## initially bare TiN(111), ending in Ti, then modified (N replaced by 3 Cl: 3.2 per nm²), recoil ejection of Cl from the surface, Cl recoil perpendicular to and away from the surface, outermost site, 3 Cl–Ti surface bonds, cell area 0.93 nm², 0 K
r²SCAN molecular dynamics results
remark: not checked against measurements; from the kinematics of one elastic head-on hit from behind, so not a sputtering threshold
binary-collision lower limit on the He ion energy needed for the threshold recoil: 13.3 eV
binary-collision lower limit on the Ne ion energy needed for the threshold recoil: 5.24 eV
binary-collision lower limit on the Ar ion energy needed for the threshold recoil: 4.86 eV
binary-collision lower limit on the Kr ion energy needed for the threshold recoil: 5.80 eV
binary-collision lower limit on the Xe ion energy needed for the threshold recoil: 7.24 eV
lowest primary electron energy able to impart the threshold recoil: 73.1 keV

## bare GaN(10-10), recoil ejection of Ga from the surface, kick along the outward normal to the Ga atom, which has 4 Ga-N bonds to the surface and lies 0.82 Å below the highest atom, 0.99 nm² cell at 0 K
r²SCAN molecular dynamics results
remark: not checked against measurements; from the kinematics of one elastic head-on hit from behind, so not a sputtering threshold
binary-collision lower limit on the He ion energy needed for the threshold recoil: 67.1 eV
binary-collision lower limit on the Ne ion energy needed for the threshold recoil: 19.8 eV
binary-collision lower limit on the Ar ion energy needed for the threshold recoil: 14.9 eV
binary-collision lower limit on the Kr ion energy needed for the threshold recoil: 13.9 eV
binary-collision lower limit on the Xe ion energy needed for the threshold recoil: 15.2 eV
lowest primary electron energy able to impart the threshold recoil: 331 keV

## surface obtained by adding 6.8 HCl units per nm² to clean Si(100) with p(2×2) dimer buckling, recoil ejection of Cl from the surface, T = 0 K, cell area A = 1.18 nm², outward recoil ⊥ surface, outermost Cl bound to 1 surface Si
r²SCAN molecular dynamics results
remark: this method missed its lab check on differences between elements' cohesive energies; from the kinematics of one elastic head-on hit from behind, so not a sputtering threshold
binary-collision lower limit on the He ion energy needed for the threshold recoil: 12.9 eV
binary-collision lower limit on the Ne ion energy needed for the threshold recoil: 5.07 eV
binary-collision lower limit on the Ar ion energy needed for the threshold recoil: 4.71 eV
binary-collision lower limit on the Kr ion energy needed for the threshold recoil: 5.61 eV
binary-collision lower limit on the Xe ion energy needed for the threshold recoil: 7.01 eV
lowest primary electron energy able to impart the threshold recoil: 70.9 keV

## initially bare Mo(110), then modified (added N: 1.2 per nm²), recoil ejection of N from the surface, kick along the outward normal to the N atom, which has 4 N-Mo bonds to the surface and is outermost, 0.84 nm² cell at 0 K
r²SCAN molecular dynamics results
remark: this method missed its lab check on differences between elements' cohesive energies; from the kinematics of one elastic head-on hit from behind, so not a sputtering threshold
binary-collision lower limit on the He ion energy needed for the threshold recoil: 9.80 eV
binary-collision lower limit on the Ne ion energy needed for the threshold recoil: 7.00 eV
binary-collision lower limit on the Ar ion energy needed for the threshold recoil: 8.81 eV
binary-collision lower limit on the Kr ion energy needed for the threshold recoil: 13.8 eV
binary-collision lower limit on the Xe ion energy needed for the threshold recoil: 19.4 eV
lowest primary electron energy able to impart the threshold recoil: 41.6 keV

## bare bixbyite In2O3(111), recoil ejection of O from the surface, O on top of the slab, bound to the surface by 3 O-In bonds, kicked 50° off the outward normal along a random unobstructed azimuth, 1.78 nm² lateral cell, 0 K
r²SCAN molecular dynamics results
remark: not checked against measurements; not converged with the k-mesh; a weaker kick sends it skimming sideways, and might free it in the end; from the kinematics of one elastic head-on hit from behind, so not a sputtering threshold
binary-collision lower limit on the He ion energy needed for the threshold recoil: 11.9 eV
binary-collision lower limit on the Ne ion energy needed for the threshold recoil: 7.75 eV
binary-collision lower limit on the Ar ion energy needed for the threshold recoil: 9.36 eV
binary-collision lower limit on the Kr ion energy needed for the threshold recoil: 14.2 eV
binary-collision lower limit on the Xe ion energy needed for the threshold recoil: 19.7 eV
lowest primary electron energy able to impart the threshold recoil: 53.0 keV